{"compound": "unpassivated Cu2O(111) surface", "system": "reaction CuCl(CO)2* + H* (on O) → Cu vacancy holding 1 H + CuCl(CO)2(g) at a top Cu atom (originally bonded to 1 O), cell area 1.24 nm²", "method": "r2SCAN+rVV10", "remark": "not checked against measurements; a state may be metastable; its electronic state is in doubt", "E_des of the etch product [eV]": 2.69}
{"compound": "gas-phase abstraction Ta((CH3)3CN)(N(CH3)2)3 + OH → Ta((CH3)3CN)(CH3NCH2)(N(CH3)2)2 + H2O", "method": "collision theory for hard spheres 5 Å across", "remark": "not checked against measurements; no saddle was found, and the real rate may be far lower", "log10 of an upper limit on the rate constant (cm³ molecule⁻¹ s⁻¹) at 100 °C in the high-pressure limit": -9.3, "log10 of an upper limit on the rate constant (cm³ molecule⁻¹ s⁻¹) at 200 °C in the high-pressure limit": -9.2, "log10 of an upper limit on the rate constant (cm³ molecule⁻¹ s⁻¹) at 300 °C in the high-pressure limit": -9.2, "log10 of an upper limit on the rate constant (cm³ molecule⁻¹ s⁻¹) at 400 °C in the high-pressure limit": -9.1}
{"compound": "adsorbed C2H6 on the Al-terminated ZrAl3(110) slab in the D0₂₃ structure", "method": "r2SCAN+rVV10//rev-vdW-DF2", "remark": "the same calculation in rev-vdW-DF2 missed its lab check on binding energies", "Gibbs free energy change on adsorption (harmonic) at 200 °C and 10 Pa [eV]": 0.72, "Gibbs free energy change on adsorption (harmonic) at 300 °C and 10 Pa [eV]": 0.90, "Gibbs free energy change on adsorption (harmonic) at 400 °C and 10 Pa [eV]": 1.08}
{"compound": "the aqueous cleavage of the Si-O bond of Si(OH)F2-OSiH3 (a cluster model of SiO2) by H3PO4", "system": "2 further explicit waters, etchant at 1 mol/L, associative path", "method": "ωB97M-V/C-PCM//B3LYP-D4", "remark": "this method missed its lab check", "G(reactant complex) − G(separated reactants) at 25 °C [kJ/mol]": 8.0, "ΔG of TS1 for Si-O bond formation at 25 °C with respect to the separate reactants [kJ/mol]": 21.5, "G_rel of the 1st intermediate (adduct, T = 25 °C, referenced to separated reactants) [kJ/mol]": 10.2, "Gibbs energy ΔG of the 2nd intermediate (addition complex) relative to the infinitely separated reactants at 25 °C [kJ/mol]": 47.5, "free energy of the product complex with respect to the isolated reactants at 25 °C [kJ/mol]": 35.5}
{"compound": "B-O cleavage by aqueous OH⁻ etchant in a B(OH)2-OSi(OH)3 cluster model of BSG (borosilicate glass)", "system": "1 M etchant, 6 more waters treated explicitly, associative channel", "method": "ωB97M-V/C-PCM//B3LYP-D4", "remark": "this method missed its lab check", "G(reactant complex) − G(separated reactants) at 25 °C [kJ/mol]": -33.3, "ΔG of TS1 for B-O bond formation at 25 °C with respect to the separate reactants [kJ/mol]": 2.6, "G_rel of the 1st intermediate (adduct, T = 25 °C, referenced to separated reactants) [kJ/mol]": 3.3, "TS2 free energy vs. free reactants (2 H transfers, 25 °C) [kJ/mol]": 9.3, "Gibbs energy ΔG of the 2nd intermediate (addition complex) relative to the infinitely separated reactants at 25 °C [kJ/mol]": -38.8, "free energy of the third transition state (B-O bond breaking) with respect to the isolated reactants at 25 °C [kJ/mol]": 4.3}
{"compound": "a Ge dangling bond (backed by three Si) with added F near the interface of SiO2 on relaxed Si0.75Ge0.25(001)", "system": "0.6 Å into the Si0.75Ge0.25 from interface 2", "method": "HSE06", "remark": "one site in one model; the site was built around H, so may be tight; a lower structure may be missing; not checked against measurements", "F binding energy, EF at the valence band top of Si0.75Ge0.25, reference interstitial F 7.1 Å into Si0.75Ge0.25, positive when bound [eV]": 1.63, "binding energy of F (positive for bound) referenced to the F interstitial 7.1 Å deep in Si0.75Ge0.25, EF at midgap of Si0.75Ge0.25 [eV]": 1.94, "binding energy of F (positive for bound) referenced to the F interstitial 7.1 Å deep in Si0.75Ge0.25, EF at the conduction-band minimum of Si0.75Ge0.25 [eV]": 1.21}
{"compound": "CZr", "space_group": "#225", "system": "Mg solute, chemical-potential range limited by precipitation of the pure elements or by vacancies forming spontaneously, without other compounds as competing phases", "method": "RPBE on r2SCAN geometries", "remark": "the same calculation in r2SCAN missed its lab check; this route is in doubt", "equilibrium activation energy for diffusion by the Zr vacancy mechanism, relative to its most stable site (Zr-rich limit) [eV]": 10.05, "equilibrium Ea for Zr-vacancy-assisted diffusion from the ground-state site, C-rich [eV]": 9.17}
{"compound": "reaction Ti(N(CH3)2)3(Cp)* → Ti(N(CH3)2)3* + (Cp)* on Si-terminated C54-TiSi2(111) precovered with 13.2 H per nm²", "system": "A = 1.82 nm²", "method": "r2SCAN+rVV10//rev-vdW-DF2", "remark": "the same calculation in rev-vdW-DF2 missed its lab check on clean surfaces' barriers; the surface itself rearranges; the layer rearranges into a lower form than its reference; counts from the reactant's rearranged layer; the top may be too high, as its layer is in a higher form than the reactant's; the search may have missed a lower arrangement of the layer; may include a further rebuilding of the surface", "activation energy from the adsorbed reactant [eV]": 1.47}
{"compound": "zircon-type O4SiZr", "system": "As_i diffusion, path: the lowest for long-range travel along one line, charge +3", "method": "r²SCAN", "remark": "not checked against measurements", "migration barrier [eV]": 1.32}
{"compound": "N vacancy near the interface of SiO2 on Si3N4 (model 2)", "system": "3-coordinated site (all Si) in amorphous Si3N4, 4.9 Å away from interface 2", "method": "HSE06", "remark": "one site in one model; a metastable level; not converged with the cell's size; this method missed its lab check; includes rebonding", "optical (vertical) transition level ε_opt(+1→0) with respect to the valence band maximum of amorphous Si3N4 [eV]": 4.48, "E_rel (q: +1 → 0, after the vertical transition) [eV]": 1.79, "optical (vertical) transition level ε_opt(0→+1) with respect to the valence band maximum of amorphous Si3N4 [eV]": 0.92, "E_rel (q: 0 → +1, after the vertical transition) [eV]": 1.76, "1D configuration coordinate offset ΔQ, charge states +1/0 [amu^½ Å]": 6.5}
{"compound": "diffusion of the interstitial C along the coincidence interface of IrAl(110) with Ta-terminated WC-type TaN(0001)", "system": "matched at 9:16 surface cells, rotated by 5.9°, TaN strained by -0.4% and -4.2%", "method": "r²SCAN", "remark": "this method missed its lab check; an idealized interface", "segregation energy relative to the same defect in bulk IrAl (negative = favourable) [eV]": -4.21}
{"compound": "α-As2Se3", "system": "Cd substituting for As (Cd_As), 4e Wyckoff site, 3 Se neighbours, mean distance 2.42 Å", "method": "HSE06", "remark": "not checked against measurements", "lowest stable charge state q [e]": -1}
{"compound": "Mo adatom on pseudomorphic 2 ML Pd/W(110)", "method": "RPBE", "remark": "not checked against measurements; the adatom is metastable, as it's lower once it enters or rearranges the surface; it may sink or react before it hops; probably depends on the cell's size; the added element's arrangement is assumed", "lowest hopping diffusion barrier [eV]": 0.609}
{"compound": "SnSSe (Se-Sn-S from the bottom) on HfSe2 bilayer with the HfSe2 layer on AbC and the SnSSe layer on BcA sites", "system": "stacking sequence read from the bottom up, capital letters denote anions, lattice-matched by strain", "method": "r2SCAN+rVV10", "remark": "not checked against measurements", "relative energy with respect to AbC AbC stacking [meV per unit cell]": 11.90, "vdW gap d_vdW (atomic plane to atomic plane) [Å]": 3.228, "ΔV (top vacuum − bottom vacuum) [mV]": -367.8, "interlayer shear mode frequency in the rigid-layer approximation [cm^-1]": 12.0, "wavenumber of the rigid-layer breathing mode [cm^-1]": 27.6, "2D electron density lost by the bottom layer to the top layer [×10¹² cm⁻²]": 2.10}
{"compound": "amorphous HfO2 film on amorphous In2O3", "system": "In atom (bonded to 5 O at 2.17 to 2.27 Å and 1 N at 2.20 Å; bonded to the added N; 2.1 Å into the amorphous In2O3 from the interface) at an O vacancy with added N (charge -1; at the interface) in a stack", "method": "r2SCAN ΔSCF on HSE06 geometries", "remark": "atoms' shifts narrowly missed their lab check; one small model of the interface", "In 3d binding energy shift with respect to the same atom without the defect [eV]": -0.45}
{"compound": "Al-substituted polar orthorhombic Hf0.75Zr0.25O2 with Al on 6.25% of cation sites and 1.56% of the O sites vacant to compensate it", "system": "stress-free, single Hf23Zr7Al2O63 special quasirandom structure, collective polarization reversal through the Pbcm intermediate with oxygen crossing the cation planes", "method": "LDA", "remark": "the same calculation in r2SCAN+rVV10 missed its lab check; real films switch at far lower fields", "Ec (intrinsic, max. path slope, forward) [MV/cm]": 18.9, "backward intrinsic coercive field (maximum-slope estimate from the switching path) [MV/cm]": 17.1}
{"compound": "reaction 1/4 [CuCl]4(g) + SiH(CH3)3(g) → Cu(s) + SiCl(CH3)3(g) + 1/2 H2(g)", "method": "optB88-vdW//rev-vdW-DF2", "remark": "this method missed its lab check, putting depositions too far uphill", "electronic contribution to the reaction energy [eV]": -1.12, "Gibbs reaction energy at 200 °C, all gases at 1 bar each [eV]": -1.16, "Gibbs reaction energy at 300 °C, all gases at 1 bar each [eV]": -1.17, "Gibbs reaction energy at 400 °C, all gases at 1 bar each [eV]": -1.18}
{"compound": "amorphous InGaZnO_x (In/Ga/Zn molar ratio 5/1/6)", "system": "In atom (bonded to 5 O and 1 H; to 6 O without the defect; 2.08 Å from the defect) at an O vacancy with one H 2.5 Å away (charge -1; as H on metal; the missing O was bonded to 3 In; the metals nearest to the vacant site are In at 1.9 Å, In at 2.2 Å, In at 2.4 Å, In at 2.5 Å and Ga at 3.6 Å)", "method": "r²SCAN", "remark": "not checked against measurements; a learned potential made the glass; it may ionize in a larger cell; metals trap two of the electrons, and in HSE06 such forms are almost never as stable as charge +1; includes a lasting rearrangement of the glass; without the cell's charged background, about 0.2 eV higher per unit of positive charge; with the core hole its sign may differ", "initial-state contribution to the In 1s binding energy shift from the average over In atoms in the defect-free film [eV]": 0.07, "defect-induced initial-state shift in the In 1s binding energy of the same atom [eV]": 0.36}
{"compound": "the gas-phase protolysis Rh(CH2CHCHCH2)Cp + CH3CH2OH → Rh(CH2CHCHCH2)(CH3CH2O) + CpH", "method": "r2SCAN-D4//ωB97X-D3(BJ)", "remark": "the same calculation in ωB97M-V missed its lab check on transition metals' reaction enthalpies", "heat of reaction ΔH at 298 K [kJ/mol]": 156.5}
{"compound": "Mo", "space_group": "#229", "system": "Zr randomly substituted for Mo, c = 6.0/100 per lattice site, no phonons, direction-averaged", "method": "LDA + Kubo-Greenwood on PBEsol geometries", "residual (zero-temperature) resistivity [micro-ohm cm]": 6.0, "ρ_res/c (c = defect concentration) [μΩ cm per % of sites]": 1.0}
{"compound": "MoP", "space_group": "#187", "system": "WC-type, uniaxial tension along [0001], other stress components relaxed", "method": "GGA-PBEsol", "remark": "the same calculation in r2SCAN missed its lab check; in r2SCAN an instability sets in before the peak", "ideal tensile strength σ_ideal at the first Cauchy stress maximum [GPa]": 51.7}
{"compound": "otherwise H-terminated Ge(001)-(2×1)", "system": "reaction SnH4(g) → SnH3* + H* (dissociative adsorption; SnH3 goes to the Sn atom and H to the Ge atom) at the two atoms of one dimer (bare Ge and bare Sn), surface supercell of 2.56 nm²", "method": "r2SCAN+rVV10", "remark": "the saddle covers only part of the step", "d(Sn–Sn) at the TS (bond formed) [Å]": 3.54, "R(H-Ge) in the transition-state geometry, new bond [Å]": 1.63, "TS bond length of the Sn–H bond that is cleaved [Å]": 2.15, "lower bound on the magnitude of the imaginary frequency at the transition state [cm^-1]": 155}
{"compound": "gas-phase dissociation Cu(acac)(thf)⁺ → Cu(acac)⁺ + THF", "system": "acac: acetylacetonato, thf: tetrahydrofuran", "method": "ωB97M-V//ωB97X-D3(BJ)", "remark": "not checked against measurements; the double hybrid and the other functionals disagree", "D(0 K) [eV]": 2.25}
{"compound": "tetragonal (P42/nmc) ZrO2 with Ba on 3.12% of the cation sites and Mo on 3.12% of the cation sites", "system": "stress-free, one quasi-random Zr30BaMoO64 cell", "method": "r2SCAN+rVV10", "remark": "not checked against measurements", "Hill bulk modulus, BH [GPa]": 179, "VRH shear modulus [GPa]": 59}